Calculated properties

rev-vdW-DF2 predicts that an ordered monolayer of the thiol C8H18S (R-SH → RS* + ½ H2, R = octyl) on bare Co(0001) surface (4.76 molecules per nm², 1 per cell) (remark: not checked against measurements; uncertain by about 0.2 μB) has a spin moment of the ferromagnetic slab after coating minus that before of -0.6 μB per molecule.